First-principles data

According to PBEsol, trigonal In2Al2N3P in P3m1 has a DOS near EF (about ±0.2 eV) of 0.208 states/eV per atom.
According to PBEsol+SOC, hexagonal Ti2Sn in P6_3/mmc (under an applied pressure of 4 GPa) (remark: doubtful: the average over energy may be far from the value at the Fermi level itself, and can even change the other way) has a DOS near EF (about ±0.2 eV) of 0.599 states/eV per atom.
At the PBEsol level, BaMgIn2Ge in Imm2 shows a DOS near EF (about ±0.2 eV) of 0.444 states/eV per atom, a Hill-averaged shear modulus GH of 18.72 GPa, an aggregate Young's modulus Y (VRH) of 49.02 GPa, a ħω_p (directional average) of 2.905 eV, a direction-averaged resistivity scaling figure of merit (ρ0λ) of 29.41 10⁻¹⁶ Ω m² and a Voigt-Reuss-Hill Poisson ratio ν_VRH of 0.309.
At the LAK level, tetragonal HfGeS in P4/nmm shows a DOS near EF (about ±0.2 eV) of 0.107 states/eV per atom.
According to PBEsol, cubic TaRu2Cu in Fm-3m (constrained to the TaRu2Al lattice) has a DOS near EF (about ±0.2 eV) of 1.310 states/eV per atom, a Fermi-surface average of vF of 2.932 10⁵ m/s, a ħω_p (directional average) of 5.330 eV and a direction-averaged resistivity scaling figure of merit (ρ0λ) of 6.413 10⁻¹⁶ Ω m².
According to rev-vdW-DF2, orthorhombic ScRhCuAu in Pmmm has a DOS near EF (about ±0.2 eV) of 0.139 states/eV per atom.
According to HSE03, PdNi2In in P4/mmm (remark: doubtful: it relaxed to a cell whose proportions differ from the given one's by over 8%) has a DOS near EF (about ±0.2 eV) of 0.398 states/eV per atom, a spin polarization near EF of -22.50 % and a largest local spin magnetic moment μ_spin of 0.867 μB.
According to HSE06, CaF2-type CoSi2 ((110) plane strained biaxially by +2%) has a DOS near EF (about ±0.2 eV) of 0.273 states/eV per atom and a Fermi-surface average of vF of 9.267 10⁵ m/s.
According to AM05, tetragonal TaCr7 in I4/mmm has a DOS near EF (about ±0.2 eV) of 0.635 states/eV per atom.
According to r²SCAN, tetragonal YCo2P2 in I4/mmm has a DOS near EF (about ±0.2 eV) of 0.314 states/eV per atom, a spin polarization near EF of 4.91 % and a largest local spin magnetic moment μ_spin of 0.856 μB.
According to HISS, rhombohedral LaPd2Si in R-3m (constrained to the LaPd2Ga lattice) has a DOS near EF (about ±0.2 eV) of 0.512 states/eV per atom and a Fermi-surface average of vF of 5.794 10⁵ m/s.
At the PBEsol level, LaAgSi in I41md (-1.2% biaxial strain in the (001) plane) shows a DOS near EF (about ±0.2 eV) of 0.773 states/eV per atom, an elastic strain energy of 2.777 meV/atom and an average of the two in-plane principal stresses (tension taken as positive) of -1.751 GPa.